Simulation summary

initially bare InP(110), after adsorbing 24.5 O per nm², reaction O(g) → O(surface), 1.47 nm² cell
functional: HSE06//r2SCAN+rVV10
remark: r2SCAN+rVV10 missed its lab check on metals; a rebuilt layer, which a real surface needn't reach
integral reaction energy at this coverage, averaged from zero coverage: -5.60 eV

H/Co(0001) with 6.3 H atoms nm⁻² adsorbed on the originally clean surface, reaction 1/2 H2(g) → H(surface), 0.63 nm² supercell
functional: RPBE//r2SCAN+rVV10
remark: r2SCAN+rVV10 missed its lab check
integral reaction energy at this coverage, averaged from zero coverage: -0.39 eV
average ΔE of reaction over the coverage range from 4.8 per nm² to the present coverage: -0.44 eV

initially unpassivated ZrN(100) with hydrogen adsorbed to an areal density of 7.2 atoms/nm², reaction 1/2 H2(g) → H(surface), 0.84 nm² supercell
functional: rev-vdW-DF2//r2SCAN+rVV10
remark: not checked against measurements; a rebuilt layer, which a real surface needn't reach
integral reaction energy at this coverage, averaged from zero coverage: 0.02 eV
average ΔE of reaction over the coverage range from 4.8 per nm² to the present coverage: 0.04 eV

initially bare Ir(100), after adsorbing 0.9 F per nm², reaction F(g) → F(surface), 1.18 nm² cell
functional: r2SCAN+rVV10
remark: this method missed its lab check
integral reaction energy at this coverage, averaged from zero coverage: -3.84 eV